Within PET-OMAD-S (machine-learned potential), tetragonal In2Al2AsBi3 (space group P-4m2) is found to have a volume of 32 Å³/atom.